Simulation summary

- H-adsorbed Si(111) (θ = 15.6 H/nm², clean starting surface: 2×2 with adatoms and rest atoms), removal of one surface atom as SiH3(g), A = 1.53 nm² per surface cell: RPBE//r2SCAN+rVV10 (remark: not checked against measurements; a rebuilt layer, which a real surface needn't reach; an upper bound) energy cost of removal at the easiest site found, with any ligands abstracted from the surface 2.27 eV
- 2×1-reconstructed Si0.5Ge0.5(100) surface, one H per dimer atom, after 4.9 H per square nanometre are replaced by Br, removal of one surface atom as GeBr(g), A = 1.23 nm² per surface cell: RPBE//r2SCAN+rVV10 (remark: not checked against measurements; an upper bound; one random arrangement of the alloy) energy cost of removal at the easiest site found, with any ligands abstracted from the surface 3.68 eV
- Br adsorbed on clean Cu(100), coverage 3.9 nm⁻², removal of one surface atom as CuBr2(g), A = 1.01 nm² per surface cell: rev-vdW-DF2//r2SCAN+rVV10 (remark: not checked against measurements; an upper bound) energy cost of removal at the easiest site found, with any ligands abstracted from the surface 4.64 eV